According to r2SCAN meta-GGA, a SmPt2Si2(113) slab (space group P4/nmm) has a surface energy of 1.5 J/m^2.